DFT results

O vacancy close to the SiO<sub>2</sub>/Si<sub>0.25</sub>Ge<sub>0.75</sub>(001) interface, with unstrained Si<sub>0.25</sub>Ge<sub>0.75</sub>, 5.4 Å into the amorphous SiO2 from interface 1, total charge 0, reaction: Si-Si + H2 → Si-H + H-Si by HISS (remark: one path at one site in one model; not checked against measurements) → E<sub>TS</sub> − E<sub>IS</sub> 2.34 eV, reverse barrier 3.58 eV, energy of reaction (final minus initial state) -1.23 eV
Si dangling bond with three Si back-bonds in the near-interface region of Si(001) covered by HfO<sub>2</sub>, 0.7 Å into the Si from interface 2, the lower (001) face of Si against HfO2, total charge -1, reaction: Si-H + H in a bond of the channel → bare Si + H2 by HISS (remark: one path at one site in one model; only one step of a longer route, starting from an intermediate; the same calculation in HSE06 missed its lab check) → E<sub>TS</sub> − E<sub>IS</sub> 1.11 eV
(Ga2Al)≡N• dangling bond near the Si<sub>3</sub>N<sub>4</sub>/polar Al<sub>0.25</sub>Ga<sub>0.75</sub>N interfaces, 0.8 Å into the Al0.25Ga0.75N from interface 2, the N face, (000-1), of Al0.25Ga0.75N against Si3N4, total charge 0, reaction: N-H + H′2 → N-H′ + HH′ by HSE06 (remark: one path at one site in one model; more than one step, with one saddle converged; not checked against measurements) → E<sub>TS</sub> − E<sub>IS</sub> 1.92 eV, reverse barrier 1.92 eV
a-Al<sub>2</sub>O<sub>3</sub>/a-Si<sub>3</sub>N<sub>4</sub> interface with a nearby nitrogen vacancy, 0.3 Å into the amorphous Si3N4 from interface 1, total charge +1, reaction: among the atoms of the N vacancy + H2, a step that breaks Si-Si, Al-O, Al-O and H-H and forms Si-H, Si-H, Al-O and Al-H by r2SCAN (remark: one path at one site in one model; a more direct path may be much lower; not checked against measurements) → E<sub>TS</sub> − E<sub>IS</sub> 0.74 eV, reverse barrier 1.17 eV